Formula, Case, Method, Remark, Net Mo growth per cycle (100 °C) [atoms/nm²]
"two-step (AB) thermal ALD of Mo on single-crystal Mo(110), A = Mo(C6H6)(CO)3, B = CH3OH", "doses: 10 Pa for 2 s then 100 Pa for 10 s, with 5 s purges", a mean-field microkinetic model on rev-vdW-DF2 (worse than guessing on published processes), "this model missed its lab check; the model has no sink for the precursor's carbon, so any that stays limits growth; saturation is unsure, as dense layers rebuild the surface; no growth of Mo, with solid C favoured; that may be false, as this functional puts deposition too far uphill; not yet steady; the lack of growth may be false, as a ligand can't leave in the model", 0.00